First-principles data

PET-OMat-S (machine-learned potential) predicts that a 2D slab of Sn6TeSSe10 has a mixing energy relative to isostructural Sn3SSe5 and Sn3TeSe5 sheets of 0.315 meV/atom.